Computed values

orthorhombic SiAs₂ (space group Pbam), T = 300 K by r2SCAN+rVV10 => a-axis κ_ph within one 100 nm crystallite 2.8 W m⁻¹ K⁻¹, κ_L ∥ b (within one 100 nm grain) 0.88 W m⁻¹ K⁻¹, lattice thermal conductivity along the c axis within a single 100 nm grain 21 W m⁻¹ K⁻¹
ZnSeO₄ (space group Cmcm), T = 600 K by DFT-r2SCAN => a-axis κ_ph within one 100 nm crystallite 2.0 W m⁻¹ K⁻¹, κ_L ∥ b (within one 100 nm grain) 1.5 W m⁻¹ K⁻¹, lattice thermal conductivity along the c axis within a single 100 nm grain 1.4 W m⁻¹ K⁻¹